{"compound": "bilayer of GaSe-type Ga2SSe (S-Ga-Ga-Se from the bottom) on H-MoTe2 midway between AbA BaaB and AbA CbbC stacking", "system": "stacking order: bottom → top, anions: uppercase, in-plane lattices: strained to match", "method": "rev-vdW-DF2", "remark": "not checked against measurements; sensitive to the choice of valence shells", "energy relative to AbA BaaB stacking [meV per unit cell]": 19.00, "interlayer spacing between the facing atomic planes [Å]": 3.418}